Simulation summary

We ran LDA+U on tetragonal LaNiO3 [P4/mbm] and found that its density of states N(E) averaged over approximately EF ± 0.2 eV is 0.144 states/eV per atom, its DOS spin polarization near EF is 100 % and its largest local spin magnetic moment μ_spin is 1.159 μ_B.